DFT results

| Compound | Symmetry | System | Functional | Hole mass (harmonic mean over directions) [m_e] |
|---|---|---|---|---|
| trigonal SnSi5C6 | P3m1 | external pressure of 1.5 GPa | r2SCAN meta-GGA | 0.604 |